Within PBEsol, HfTiMoN3 (P3m1) (-1.5% biaxial strain in the (11-20) plane) is found to have a lattice parameter along the a axis of 3.040 Å, a c of 7.403 Å, a density of 10.06 g/cm3, an average nearest-neighbor distance ⟨d_NN⟩ of 2.118 Å, a distance from hafnium to the closest atom in its first coordination shell of 2.162 Å and a longest Hf–neighbour distance in the first coordination sphere of 2.207 Å.
ordered VNiSn0.25Si0.75 (P-43m) (-2.4% uniaxial strain along [111]) was studied in PBE, where its V/N equals 14.4 Å³ per atom.
Within PBE, Al4CuAu (Cccm) is found to have a V/N of 16.4 Å³ per atom.
Within PW91, MoW2Nb (Pmmm) (-1% biaxial strain in the (001) plane) is found to have a N(E) within ~0.2 eV of E_F of 0.440 states/eV per atom and an average Fermi velocity of 7.455 10⁵ m/s.
Within PBE, Al2CS (R3m) (-2.4% biaxial strain in the (0001) plane) is found to have an effective mass of electrons of 0.33 m_0.
Within PBEsol, NaBiS2 (R-3m) (at 4.5 GPa) is found to have a lattice parameter along the a axis of 3.929 Å, a c of 19.32 Å, a density of 5.710 g/cm3 and an average nearest-neighbor distance ⟨d_NN⟩ of 2.780 Å.
Within PET-OMAD-S (machine-learned potential), ordered CsGe0.5Sn0.5Cl3 (P4/mmm) (remark: without LO-TO splitting) is found to have a maximum zone-center phonon frequency (no LO-TO splitting) of 234 cm⁻¹.
C (Fd-3m) (-3% uniaxial strain along [001]) was studied in GW (G0W0@PBEsol), where its calculated electronic band gap equals 4.58 eV. Experiment gives unstrained C (diamond, Fd-3m) a band gap of 5.5 eV (298 K).